Computed values

## HfO2 (Pca21), Ti on Hf's site next to interstitial H, charge -2, spin 1/2, about C1 symmetry, nucleus: O with 2 Hf at 2.02 to 2.12 Å and 1 Ti at 2.12 Å, 2.12 Å from the atom with the most spin
DD-PBE0 on HSE06 geometries results
remark: the electron may be partly the host's own
isotropic hyperfine interaction with the oxygen-17 nucleus: 2.23 MHz
anisotropic ¹⁷O hyperfine coupling constant b (A∥ = a + 2b): -2.04 MHz
oxygen-17 quadrupole coupling constant (QCC): 1.76 MHz
spin-up minus spin-down electron count in the atom's Voronoi cell: 0.015 electrons